Relaxed structures from a DFT study of interstitial B at the Si core of the basal 30° Shockley partial in SiC (P63mc)

They can include metastable forms and reference structures, such as a clean host or a free molecule. Learned potentials proposed many of the starting structures, and made any amorphous part.

The defect in the perfect supercell (BC448Si448, charge +2, net moment 1 μB), relaxed in r2SCAN:
897
Lattice="18.6574 -20.1532 -1.5388 18.6574 20.1532 1.5388 0 0 12.3107" pbc="T T T"
Si 17.723 -17.602 -0.069
C 17.767 -15.73 -0.015
Si 15.978 -15.104 -0.012
Si 21.323 -15.099 -0.014
C 15.99 -13.225 -0.007
C 21.321 -13.226 -0.003
Si 14.209 -12.592 -0.006
Si 19.543 -12.588 -0.008
Si 24.879 -12.596 0
C 14.215 -10.701 -0.003
C 19.545 -10.701 -0.004
C 24.875 -10.704 0
Si 10.661 -10.078 -0.001
Si 15.99 -10.074 -0.004
Si 21.323 -10.073 -0.002
Si 26.654 -10.077 0.001
C 10.663 -8.19 0
C 15.993 -8.188 -0.002
C 21.323 -8.189 -0.001
C 26.653 -8.19 0
Si 7.111 -7.563 0.001
Si 12.44 -7.558 -0.001
Si 17.769 -7.555 -0.002
Si 23.1 -7.556 -0.001
Si 28.429 -7.559 0.001
C 7.111 -5.666 0.003
C 12.44 -5.664 0
C 17.77 -5.663 -0.001
C 23.1 -5.664 -0.001
C 28.43 -5.664 0
Si 5.338 -5.051 0.002
Si 10.665 -5.042 0.001
Si 15.994 -5.038 0
Si 21.323 -5.038 -0.001
Si 26.652 -5.04 0
Si 31.98 -5.043 0.001
C 5.338 -3.157 0.004
C 10.664 -3.152 0.002
C 15.993 -3.151 0.001
C 21.323 -3.151 -0.001
C 26.653 -3.151 -0.001
C 31.982 -3.151 -0.001
Si 3.57 -2.548 -0.012
Si 8.892 -2.524 0.003
Si 14.218 -2.52 0.001
Si 19.546 -2.519 0
Si 24.875 -2.519 -0.001
Si 30.201 -2.521 -0.001
C 3.574 -0.644 -0.028
C 8.887 -0.628 0.004
C 14.216 -0.625 0.002
C 19.546 -0.624 0
C 24.876 -0.625 -0.001
C 30.204 -0.626 -0.003
C 35.525 -0.62 -0.007
Si 10.668 -0.003 0.003
Si 15.994 -0.001 0.001
Si 21.322 -0.001 0
C 18.719 -18.313 1.433
C 15.104 -15.742 1.528
C 20.438 -15.705 1.544
Si 18.646 -15.099 1.526
C 13.327 -13.228 1.534
C 18.656 -13.226 1.532
C 23.985 -13.233 1.537
Si 16.876 -12.59 1.532
Si 22.214 -12.589 1.536
C 11.551 -10.702 1.537
C 16.881 -10.701 1.535
C 22.211 -10.701 1.536
Si 13.326 -10.077 1.537
Si 18.656 -10.073 1.535
Si 23.989 -10.075 1.538
C 7.998 -8.191 1.54
C 13.328 -8.19 1.538
C 18.658 -8.189 1.537
C 23.988 -8.19 1.538
C 29.318 -8.19 1.54
Si 9.776 -7.561 1.539
Si 15.104 -7.556 1.537
Si 20.434 -7.555 1.538
Si 25.765 -7.557 1.539
C 9.776 -5.665 1.54
C 15.105 -5.663 1.539
C 20.435 -5.663 1.538
C 25.765 -5.664 1.539
C 31.095 -5.664 1.54
Si 8.002 -5.046 1.541
Si 13.329 -5.04 1.539
Si 18.658 -5.038 1.538
Si 23.987 -5.039 1.538
Si 29.316 -5.041 1.539
C 8.001 -3.154 1.542
C 13.329 -3.151 1.54
C 18.658 -3.15 1.539
C 23.988 -3.151 1.538
C 29.318 -3.152 1.538
Si 6.231 -2.532 1.544
Si 11.555 -2.521 1.541
Si 16.882 -2.519 1.539
Si 22.21 -2.519 1.538
Si 27.538 -2.52 1.538
Si 32.862 -2.523 1.538
C 6.224 -0.631 1.544
C 11.552 -0.626 1.542
C 16.881 -0.625 1.54
C 22.211 -0.625 1.538
C 27.54 -0.626 1.537
C 32.868 -0.625 1.534
C 0.889 -0.496 1.54
Si 2.812 -0.118 1.539
Si 8.009 -0.006 1.543
Si 13.331 -0.001 1.541
Si 18.658 -0.001 1.539
Si 23.986 -0.001 1.538
Si 29.313 -0.001 1.536
Si 34.628 0.002 1.523
C 2.547 1.839 1.542
C 7.992 1.883 1.544
C 13.327 1.887 1.541
C 18.657 1.888 1.54
C 23.987 1.888 1.538
C 29.318 1.887 1.535
C 34.64 1.887 1.522
Si 9.777 2.518 1.542
Si 15.105 2.519 1.541
Si 20.434 2.519 1.539
Si 25.762 2.519 1.536
Si 31.088 2.52 1.532
C 4.421 4.387 1.544
C 9.77 4.412 1.542
C 15.103 4.414 1.541
C 20.434 4.414 1.539
C 25.764 4.413 1.536
C 31.095 4.413 1.532
Si 7.998 5.038 1.542
Si 13.328 5.037 1.541
Si 18.657 5.037 1.54
Si 23.986 5.037 1.538
Si 29.314 5.038 1.534
C 7.994 6.923 1.541
C 13.326 6.926 1.541
C 18.657 6.927 1.54
C 23.988 6.926 1.538
C 29.319 6.925 1.536
Si 11.551 7.557 1.541
Si 16.881 7.556 1.541
Si 22.211 7.556 1.54
Si 27.54 7.556 1.537
C 11.55 9.451 1.54
C 16.881 9.454 1.541
C 22.211 9.453 1.541
C 27.543 9.451 1.538
Si 13.327 10.074 1.541
Si 18.657 10.074 1.541
Si 23.989 10.073 1.54
C 13.326 11.964 1.54
C 18.658 11.968 1.543
C 23.989 11.965 1.541
Si 15.102 12.593 1.541
Si 20.435 12.592 1.542
C 15.103 14.491 1.541
C 20.436 14.497 1.544
Si 18.661 15.118 1.55
Si 16.871 17.635 1.54
Si 4.449 2.504 1.562
C 18.667 17.04 1.559
Si 20.509 -17.53 1.664
B 1.212 1.033 2.098
Si 17.782 -17.648 3.082
C 17.782 -15.765 3.054
Si 15.988 -15.119 3.065
Si 21.338 -15.086 3.099
C 15.997 -13.235 3.07
C 21.324 -13.217 3.079
Si 14.213 -12.597 3.073
Si 19.544 -12.588 3.074
Si 24.879 -12.595 3.078
C 14.217 -10.704 3.075
C 19.545 -10.701 3.074
C 24.875 -10.704 3.076
Si 10.662 -10.079 3.076
Si 15.991 -10.075 3.075
Si 21.323 -10.073 3.076
Si 26.654 -10.077 3.078
C 10.663 -8.191 3.078
C 15.993 -8.189 3.076
C 21.323 -8.189 3.076
C 26.653 -8.19 3.078
Si 7.112 -7.564 3.079
Si 12.44 -7.559 3.077
Si 17.769 -7.555 3.076
Si 23.1 -7.556 3.077
Si 28.43 -7.559 3.079
C 7.113 -5.668 3.08
C 12.44 -5.664 3.078
C 17.77 -5.663 3.077
C 23.1 -5.663 3.077
C 28.43 -5.664 3.078
Si 5.341 -5.053 3.083
Si 10.666 -5.042 3.079
Si 15.994 -5.038 3.077
Si 21.323 -5.038 3.077
Si 26.652 -5.04 3.078
Si 31.98 -5.043 3.079
C 5.344 -3.162 3.085
C 10.665 -3.153 3.08
C 15.993 -3.151 3.078
C 21.323 -3.151 3.077
C 26.653 -3.151 3.077
C 31.982 -3.151 3.078
Si 3.579 -2.552 3.1
Si 8.892 -2.524 3.082
Si 14.218 -2.52 3.079
Si 19.546 -2.519 3.078
Si 24.875 -2.519 3.077
Si 30.201 -2.521 3.077
C 3.589 -0.652 3.103
C 8.888 -0.628 3.083
C 14.216 -0.625 3.08
C 19.546 -0.624 3.078
C 24.876 -0.625 3.076
C 30.205 -0.626 3.075
C 35.501 -0.643 3.076
Si 5.368 -0.015 3.095
Si 10.668 -0.003 3.081
Si 15.994 -0.001 3.079
Si 21.322 -0.001 3.077
Si 26.65 -0.001 3.076
Si 31.974 -0.002 3.074
C 5.321 1.876 3.092
C 10.661 1.886 3.081
C 15.992 1.888 3.079
C 21.322 1.888 3.077
C 26.653 1.887 3.075
C 31.986 1.886 3.071
Si 7.117 2.519 3.083
Si 12.441 2.519 3.08
Si 17.77 2.519 3.079
Si 23.098 2.519 3.076
Si 28.426 2.519 3.074
Si 33.753 2.523 3.063
C 7.103 4.41 3.08
C 12.437 4.413 3.08
C 17.769 4.414 3.079
C 23.099 4.414 3.076
C 28.43 4.413 3.073
Si 5.332 5.037 3.083
Si 10.663 5.038 3.08
Si 15.993 5.037 3.079
Si 21.322 5.037 3.078
Si 26.65 5.037 3.075
Si 31.977 5.04 3.071
C 10.661 6.925 3.079
C 15.992 6.927 3.079
C 21.322 6.927 3.078
C 26.653 6.926 3.076
Si 8.886 7.557 3.079
Si 14.216 7.556 3.08
Si 19.546 7.556 3.079
Si 24.875 7.555 3.077
Si 30.204 7.557 3.074
C 8.884 9.45 3.078
C 14.215 9.453 3.079
C 19.546 9.454 3.08
C 24.877 9.451 3.078
Si 10.662 10.075 3.079
Si 15.992 10.074 3.08
Si 21.323 10.073 3.079
Si 26.654 10.072 3.078
C 15.993 11.967 3.08
C 21.323 11.967 3.08
Si 12.437 12.593 3.079
Si 17.769 12.593 3.081
Si 23.101 12.59 3.08
C 17.77 14.498 3.083
C 23.101 14.493 3.082
Si 15.986 15.106 3.079
Si 21.325 15.105 3.083
C 15.989 17.002 3.077
C 21.329 17.022 3.086
Si 19.559 17.621 3.101
C 18.672 -18.276 4.602
Si 20.445 -17.625 4.646
C 15.107 -15.743 4.603
C 20.438 -15.737 4.618
Si 18.661 -15.113 4.609
C 13.328 -13.229 4.611
C 18.657 -13.231 4.607
C 23.989 -13.226 4.618
Si 16.878 -12.594 4.611
Si 22.216 -12.585 4.62
C 11.551 -10.703 4.615
C 16.881 -10.703 4.612
C 22.212 -10.698 4.615
Si 13.326 -10.078 4.614
Si 18.656 -10.073 4.613
Si 23.99 -10.074 4.616
C 7.998 -8.191 4.618
C 13.328 -8.19 4.615
C 18.658 -8.189 4.614
C 23.988 -8.189 4.616
C 29.318 -8.19 4.617
Si 9.776 -7.561 4.617
Si 15.104 -7.557 4.615
Si 20.434 -7.555 4.615
Si 25.765 -7.557 4.617
C 9.776 -5.665 4.618
C 15.105 -5.663 4.616
C 20.435 -5.663 4.616
C 25.765 -5.664 4.616
C 31.095 -5.664 4.618
Si 8.003 -5.046 4.62
Si 13.329 -5.04 4.617
Si 18.658 -5.038 4.616
Si 23.987 -5.039 4.616
Si 29.316 -5.041 4.617
C 8.002 -3.155 4.621
C 13.329 -3.151 4.618
C 18.658 -3.15 4.616
C 23.988 -3.151 4.616
C 29.318 -3.151 4.616
Si 6.233 -2.53 4.627
Si 11.555 -2.521 4.619
Si 16.882 -2.519 4.617
Si 22.21 -2.519 4.616
Si 27.538 -2.52 4.616
Si 32.863 -2.526 4.618
C 6.231 -0.631 4.63
C 11.552 -0.626 4.62
C 16.881 -0.625 4.618
C 22.211 -0.625 4.616
C 27.541 -0.626 4.614
C 32.865 -0.628 4.615
Si 2.668 -0.002 4.617
Si 8.011 -0.004 4.625
Si 13.331 -0.001 4.619
Si 18.658 -0.001 4.617
Si 23.986 -0.001 4.615
Si 29.313 -0.001 4.614
Si 34.626 -0.01 4.629
C 7.995 1.885 4.622
C 13.326 1.887 4.619
C 18.657 1.888 4.617
C 23.987 1.888 4.615
C 29.319 1.887 4.612
C 34.674 1.877 4.589
Si 4.471 2.527 4.646
Si 9.778 2.519 4.62
Si 15.105 2.519 4.618
Si 20.434 2.519 4.616
Si 25.762 2.519 4.614
Si 31.091 2.52 4.609
C 4.444 4.415 4.624
C 9.772 4.412 4.619
C 15.103 4.414 4.618
C 20.434 4.414 4.617
C 25.764 4.413 4.614
C 31.096 4.412 4.609
Si 8 5.038 4.62
Si 13.328 5.037 4.619
Si 18.657 5.037 4.617
Si 23.986 5.037 4.615
Si 29.314 5.038 4.612
C 7.995 6.924 4.617
C 13.326 6.926 4.618
C 18.657 6.927 4.618
C 23.988 6.926 4.616
C 29.319 6.925 4.613
Si 11.551 7.557 4.619
Si 16.881 7.556 4.618
Si 22.211 7.555 4.617
Si 27.54 7.556 4.615
C 11.549 9.451 4.618
C 16.881 9.453 4.619
C 22.211 9.453 4.618
C 27.543 9.45 4.616
Si 13.327 10.074 4.618
Si 18.657 10.073 4.619
Si 23.989 10.072 4.617
C 13.326 11.964 4.618
C 18.658 11.967 4.619
C 23.989 11.964 4.618
Si 15.102 12.591 4.619
Si 20.435 12.59 4.62
C 15.103 14.49 4.619
C 20.435 14.494 4.621
Si 18.659 15.105 4.621
C 18.66 17.022 4.626
Si 16.858 17.607 4.62
C 0.893 -0.652 4.655
C 2.691 1.892 4.656
Si 18.583 20.035 4.738
Si 17.76 -17.629 6.141
C 17.768 -15.74 6.141
Si 15.987 -15.111 6.145
C 15.992 -13.228 6.148
Si 19.546 -12.591 6.149
C 31.991 1.886 6.142
Si 33.763 2.521 6.143
Si 31.98 5.038 6.147
Si 21.329 -15.106 6.159
C 21.323 -13.225 6.153
Si 14.212 -12.594 6.15
Si 24.88 -12.592 6.158
C 14.216 -10.702 6.152
C 19.546 -10.701 6.15
C 24.876 -10.702 6.156
Si 10.661 -10.079 6.154
Si 15.991 -10.075 6.152
Si 21.323 -10.072 6.154
Si 26.655 -10.077 6.156
C 10.663 -8.19 6.155
C 15.993 -8.189 6.153
C 21.323 -8.188 6.154
C 26.653 -8.19 6.156
Si 7.11 -7.562 6.157
Si 12.44 -7.558 6.154
Si 17.769 -7.555 6.153
Si 23.1 -7.556 6.155
Si 28.43 -7.559 6.156
C 7.11 -5.665 6.158
C 12.44 -5.664 6.156
C 17.77 -5.663 6.154
C 23.1 -5.664 6.155
C 28.43 -5.664 6.156
Si 5.336 -5.047 6.16
Si 10.666 -5.042 6.157
Si 15.994 -5.038 6.155
Si 21.323 -5.038 6.155
Si 26.652 -5.04 6.155
Si 31.98 -5.044 6.157
C 5.335 -3.153 6.161
C 10.665 -3.152 6.158
C 15.993 -3.151 6.156
C 21.323 -3.151 6.155
C 26.653 -3.151 6.154
C 31.982 -3.153 6.157
Si 3.563 -2.525 6.165
Si 8.893 -2.523 6.16
Si 14.218 -2.519 6.157
Si 19.546 -2.519 6.155
Si 24.875 -2.519 6.154
Si 30.202 -2.522 6.155
C 3.555 -0.624 6.154
C 8.889 -0.627 6.162
C 14.216 -0.625 6.158
C 19.546 -0.624 6.156
C 24.876 -0.625 6.154
C 30.205 -0.626 6.153
C 35.537 -0.63 6.155
Si 5.34 -0.005 6.164
Si 10.669 -0.002 6.16
Si 15.994 -0.001 6.157
Si 21.322 -0.001 6.155
Si 26.65 -0.001 6.153
Si 31.974 -0.003 6.154
C 5.342 1.884 6.171
C 10.661 1.887 6.159
C 15.992 1.888 6.157
C 21.322 1.888 6.155
C 26.653 1.887 6.152
Si 7.121 2.52 6.165
Si 12.441 2.519 6.158
Si 17.769 2.519 6.156
Si 23.098 2.519 6.154
Si 28.426 2.519 6.15
C 7.109 4.412 6.16
C 12.438 4.413 6.157
C 17.768 4.414 6.156
C 23.099 4.414 6.154
C 28.43 4.413 6.15
Si 5.34 5.044 6.165
Si 10.664 5.037 6.158
Si 15.992 5.037 6.157
Si 21.322 5.037 6.155
Si 26.65 5.037 6.152
C 10.661 6.925 6.157
C 15.992 6.927 6.157
C 21.322 6.927 6.156
C 26.653 6.925 6.154
Si 8.886 7.558 6.157
Si 14.216 7.556 6.157
Si 19.546 7.556 6.157
Si 24.875 7.555 6.155
Si 30.205 7.557 6.152
C 8.884 9.451 6.156
C 14.215 9.452 6.157
C 19.546 9.453 6.157
C 24.877 9.451 6.156
Si 10.662 10.075 6.157
Si 15.992 10.073 6.158
Si 21.323 10.072 6.157
Si 26.654 10.073 6.155
C 15.992 11.966 6.158
C 21.323 11.965 6.158
Si 12.437 12.593 6.157
Si 17.768 12.591 6.158
Si 23.102 12.588 6.159
C 17.77 14.494 6.159
C 23.103 14.486 6.16
Si 15.987 15.104 6.16
Si 21.328 15.099 6.164
C 15.989 16.997 6.161
C 21.328 16.995 6.166
Si 19.553 17.602 6.185
C 18.654 -18.263 7.672
Si 20.429 -17.628 7.684
C 15.1 -15.738 7.681
C 20.432 -15.738 7.691
Si 18.654 -15.105 7.68
C 13.325 -13.227 7.689
C 18.656 -13.224 7.686
C 23.987 -13.228 7.696
Si 16.877 -12.59 7.687
Si 22.214 -12.589 7.692
C 11.55 -10.702 7.692
C 16.88 -10.7 7.69
C 22.211 -10.7 7.692
Si 13.325 -10.076 7.691
Si 18.656 -10.073 7.69
Si 23.989 -10.075 7.694
C 7.997 -8.19 7.695
C 13.328 -8.189 7.693
C 18.658 -8.188 7.692
C 23.988 -8.19 7.694
C 29.318 -8.19 7.695
Si 9.775 -7.56 7.694
Si 15.104 -7.556 7.692
Si 20.434 -7.555 7.693
Si 25.765 -7.557 7.694
C 9.775 -5.665 7.695
C 15.105 -5.663 7.694
C 20.435 -5.663 7.693
C 25.765 -5.664 7.694
C 31.095 -5.664 7.696
Si 8.001 -5.044 7.697
Si 13.329 -5.04 7.694
Si 18.658 -5.037 7.693
Si 23.987 -5.039 7.694
Si 29.316 -5.041 7.695
C 8 -3.153 7.698
C 13.329 -3.151 7.696
C 18.658 -3.15 7.694
C 23.988 -3.151 7.693
C 29.318 -3.152 7.694
Si 6.228 -2.525 7.699
Si 11.555 -2.521 7.697
Si 16.882 -2.519 7.695
Si 22.21 -2.519 7.694
Si 27.538 -2.52 7.693
Si 32.867 -2.523 7.695
C 0.893 -0.63 7.702
C 6.222 -0.628 7.7
C 11.552 -0.625 7.698
C 16.881 -0.624 7.695
C 22.211 -0.625 7.694
C 27.54 -0.626 7.692
C 32.87 -0.626 7.691
Si 2.67 -0.004 7.696
Si 8.004 -0.003 7.699
Si 13.331 -0.001 7.697
Si 18.658 -0.001 7.695
Si 23.986 -0.001 7.693
Si 29.312 -0.002 7.691
Si 34.639 -0.003 7.693
C 2.671 1.885 7.703
C 7.999 1.886 7.702
C 13.326 1.888 7.697
C 18.657 1.888 7.695
C 23.987 1.888 7.692
C 29.319 1.887 7.687
C 34.649 1.886 7.68
Si 4.451 2.522 7.705
Si 9.779 2.519 7.7
Si 15.105 2.519 7.696
Si 20.434 2.519 7.694
Si 25.762 2.519 7.691
Si 31.091 2.52 7.684
C 4.443 4.413 7.698
C 9.773 4.412 7.698
C 15.103 4.414 7.696
C 20.434 4.414 7.694
C 25.764 4.413 7.691
C 31.096 4.413 7.685
Si 8.001 5.039 7.699
Si 13.328 5.037 7.697
Si 18.657 5.037 7.695
Si 23.986 5.037 7.693
Si 29.315 5.038 7.689
C 7.996 6.925 7.697
C 13.326 6.926 7.696
C 18.657 6.927 7.696
C 23.988 6.926 7.694
C 29.319 6.925 7.69
Si 11.551 7.556 7.697
Si 16.88 7.556 7.696
Si 22.211 7.555 7.695
Si 27.54 7.556 7.692
C 11.549 9.451 7.696
C 16.88 9.452 7.696
C 22.211 9.452 7.696
C 27.543 9.451 7.694
Si 13.326 10.074 7.696
Si 18.657 10.072 7.697
Si 23.989 10.072 7.695
C 13.326 11.963 7.696
C 18.657 11.966 7.697
C 23.989 11.963 7.697
Si 15.102 12.591 7.697
Si 20.435 12.588 7.698
C 15.103 14.488 7.698
C 20.435 14.487 7.7
Si 18.657 15.1 7.704
C 18.656 16.992 7.708
Si 16.876 17.622 7.701
Si 18.651 20.14 7.723
Si 17.739 -17.614 9.185
C 17.761 -15.73 9.215
Si 15.981 -15.105 9.219
Si 21.325 -15.103 9.222
C 15.989 -13.223 9.225
C 21.321 -13.224 9.23
Si 14.21 -12.591 9.227
Si 19.544 -12.587 9.224
Si 24.878 -12.597 9.235
C 14.214 -10.7 9.23
C 19.545 -10.699 9.229
C 24.875 -10.704 9.234
Si 10.661 -10.078 9.232
Si 15.99 -10.073 9.229
Si 21.323 -10.073 9.23
Si 26.654 -10.078 9.234
C 10.663 -8.19 9.233
C 15.993 -8.188 9.231
C 21.323 -8.188 9.232
C 26.653 -8.19 9.233
Si 7.11 -7.562 9.234
Si 12.44 -7.558 9.232
Si 17.769 -7.555 9.231
Si 23.1 -7.556 9.232
Si 28.429 -7.559 9.234
C 7.11 -5.665 9.235
C 12.44 -5.664 9.233
C 17.77 -5.663 9.232
C 23.1 -5.663 9.232
C 28.43 -5.664 9.233
Si 5.336 -5.046 9.235
Si 10.665 -5.042 9.234
Si 15.994 -5.038 9.233
Si 21.323 -5.038 9.232
Si 26.652 -5.04 9.233
Si 31.981 -5.043 9.235
C 5.334 -3.153 9.237
C 10.664 -3.152 9.236
C 15.993 -3.151 9.234
C 21.323 -3.151 9.232
C 26.653 -3.151 9.232
C 31.983 -3.152 9.234
Si 3.562 -2.526 9.234
Si 8.892 -2.523 9.236
Si 14.218 -2.52 9.235
Si 19.546 -2.519 9.233
Si 24.875 -2.519 9.232
Si 30.202 -2.521 9.232
C 3.557 -0.627 9.233
C 8.887 -0.627 9.237
C 14.216 -0.625 9.235
C 19.546 -0.624 9.233
C 24.875 -0.625 9.232
C 30.204 -0.626 9.23
C 35.536 -0.624 9.23
Si 5.339 -0.003 9.235
Si 10.668 -0.002 9.237
Si 15.994 -0.001 9.235
Si 21.322 -0.001 9.233
Si 26.65 -0.001 9.231
Si 31.973 -0.002 9.227
Si 37.307 0.002 9.222
C 5.331 1.885 9.243
C 10.66 1.887 9.239
C 15.992 1.888 9.235
C 21.322 1.888 9.233
C 26.653 1.887 9.229
C 31.979 1.887 9.222
Si 7.113 2.52 9.239
Si 12.441 2.519 9.237
Si 17.77 2.519 9.234
Si 23.098 2.519 9.232
Si 28.426 2.519 9.227
Si 33.746 2.523 9.215
C 7.107 4.412 9.237
C 12.437 4.413 9.236
C 17.769 4.414 9.234
C 23.099 4.414 9.232
C 28.43 4.413 9.228
Si 5.336 5.041 9.235
Si 10.663 5.037 9.237
Si 15.992 5.037 9.235
Si 21.322 5.037 9.233
Si 26.651 5.037 9.23
Si 31.977 5.041 9.224
C 10.661 6.925 9.236
C 15.992 6.927 9.235
C 21.322 6.927 9.234
C 26.653 6.925 9.231
Si 8.886 7.557 9.236
Si 14.216 7.556 9.235
Si 19.546 7.556 9.235
Si 24.876 7.555 9.232
Si 30.204 7.558 9.229
C 8.884 9.45 9.235
C 14.215 9.452 9.235
C 19.546 9.453 9.236
C 24.877 9.451 9.234
Si 10.662 10.075 9.235
Si 15.991 10.073 9.236
Si 21.323 10.072 9.235
Si 26.654 10.073 9.233
C 15.991 11.964 9.236
C 21.323 11.964 9.236
Si 12.437 12.593 9.235
Si 17.767 12.59 9.238
Si 23.102 12.59 9.235
C 17.768 14.488 9.241
C 23.101 14.488 9.236
Si 15.989 15.108 9.237
Si 21.326 15.106 9.237
C 15.991 17.001 9.237
C 21.325 17.001 9.238
Si 19.549 17.624 9.243
C 18.629 -18.246 10.72
Si 20.4 -17.602 10.705
C 15.101 -15.738 10.761
C 20.426 -15.73 10.765
Si 18.647 -15.097 10.751
C 13.325 -13.226 10.766
C 18.654 -13.221 10.763
C 23.983 -13.235 10.776
Si 16.874 -12.588 10.763
Si 22.213 -12.59 10.767
C 11.55 -10.702 10.77
C 16.88 -10.699 10.768
C 22.211 -10.702 10.77
Si 13.325 -10.075 10.769
Si 18.656 -10.072 10.768
Si 23.989 -10.075 10.772
C 7.997 -8.19 10.773
C 13.328 -8.189 10.771
C 18.658 -8.188 10.77
C 23.988 -8.19 10.772
C 29.318 -8.19 10.773
Si 9.775 -7.56 10.772
Si 15.104 -7.556 10.77
Si 20.434 -7.555 10.77
Si 25.765 -7.558 10.772
C 9.775 -5.665 10.773
C 15.105 -5.663 10.771
C 20.435 -5.663 10.771
C 25.765 -5.664 10.772
C 31.095 -5.664 10.773
Si 8.001 -5.045 10.774
Si 13.329 -5.04 10.772
Si 18.658 -5.037 10.771
Si 23.987 -5.039 10.771
Si 29.316 -5.041 10.772
C 8 -3.154 10.775
C 13.329 -3.151 10.773
C 18.658 -3.15 10.772
C 23.988 -3.151 10.771
C 29.317 -3.152 10.771
Si 6.23 -2.528 10.772
Si 11.555 -2.521 10.774
Si 16.882 -2.519 10.772
Si 22.21 -2.519 10.771
Si 27.538 -2.52 10.771
Si 32.866 -2.522 10.771
C 0.891 -0.621 10.763
C 6.226 -0.63 10.772
C 11.552 -0.626 10.775
C 16.881 -0.625 10.773
C 22.211 -0.625 10.771
C 27.54 -0.626 10.77
C 32.866 -0.625 10.767
Si 2.664 0.001 10.755
Si 8.007 -0.004 10.775
Si 13.331 -0.001 10.774
Si 18.658 -0.001 10.772
Si 23.986 -0.001 10.771
Si 29.312 -0.002 10.768
Si 34.63 0.003 10.756
C 2.661 1.886 10.764
C 7.988 1.885 10.782
C 13.327 1.887 10.775
C 18.657 1.888 10.773
C 23.988 1.888 10.77
C 29.316 1.887 10.766
C 34.636 1.891 10.752
Si 4.441 2.523 10.771
Si 9.774 2.519 10.778
Si 15.105 2.519 10.774
Si 20.434 2.519 10.772
Si 25.763 2.519 10.769
Si 31.086 2.52 10.762
C 4.438 4.411 10.773
C 9.77 4.412 10.776
C 15.103 4.414 10.774
C 20.434 4.414 10.772
C 25.765 4.413 10.769
C 31.094 4.414 10.764
Si 7.998 5.038 10.775
Si 13.328 5.037 10.774
Si 18.657 5.037 10.773
Si 23.986 5.037 10.771
Si 29.314 5.038 10.767
C 7.994 6.923 10.775
C 13.326 6.926 10.774
C 18.657 6.927 10.773
C 23.988 6.926 10.771
C 29.318 6.926 10.768
Si 11.551 7.557 10.774
Si 16.881 7.556 10.774
Si 22.211 7.555 10.773
Si 27.54 7.556 10.77
C 11.549 9.451 10.774
C 16.881 9.453 10.774
C 22.211 9.452 10.774
C 27.542 9.451 10.771
Si 13.327 10.074 10.774
Si 18.657 10.074 10.775
Si 23.989 10.072 10.773
C 13.327 11.964 10.774
C 18.657 11.967 10.777
C 23.989 11.964 10.774
Si 15.102 12.592 10.775
Si 20.435 12.59 10.774
C 15.104 14.49 10.776
C 20.434 14.49 10.775
Si 18.658 15.109 10.777
C 18.658 17.003 10.781
Si 16.877 17.63 10.774
Si 37.272 0.021 12.241
Si 5.36 -0.011 12.307
Si 26.65 -0.001 12.309
Si 31.972 -0.001 12.304
C 5.302 1.876 12.326
C 10.66 1.886 12.315
C 15.992 1.888 12.312
C 21.322 1.888 12.31
C 26.653 1.887 12.308
C 31.978 1.887 12.301
Si 7.106 2.519 12.321
Si 12.441 2.519 12.314
Si 17.77 2.519 12.312
Si 23.099 2.519 12.309
Si 28.426 2.519 12.306
Si 33.742 2.525 12.289
C 7.1 4.409 12.316
C 12.437 4.413 12.313
C 17.769 4.414 12.312
C 23.099 4.414 12.309
C 28.43 4.413 12.306
Si 5.329 5.033 12.31
Si 10.663 5.037 12.314
Si 15.993 5.037 12.312
Si 21.322 5.037 12.311
Si 26.65 5.037 12.308
Si 31.975 5.041 12.303
C 10.661 6.925 12.313
C 15.992 6.927 12.313
C 21.323 6.927 12.311
C 26.653 6.926 12.309
Si 8.886 7.557 12.313
Si 14.216 7.557 12.313
Si 19.546 7.556 12.312
Si 24.875 7.556 12.31
Si 30.203 7.558 12.307
C 8.884 9.45 12.312
C 14.216 9.453 12.313
C 19.546 9.453 12.313
C 24.877 9.452 12.312
Si 10.662 10.075 12.312
Si 15.993 10.075 12.313
Si 21.323 10.073 12.313
Si 26.654 10.073 12.31
C 15.994 11.967 12.314
C 21.323 11.966 12.314
Si 12.437 12.593 12.312
Si 17.77 12.596 12.316
Si 23.102 12.59 12.312
C 17.772 14.502 12.321
C 23.101 14.489 12.314
Si 15.989 15.112 12.314
Si 21.326 15.105 12.311
C 15.993 17.005 12.314
C 21.324 17.001 12.312
Si 19.55 17.634 12.31
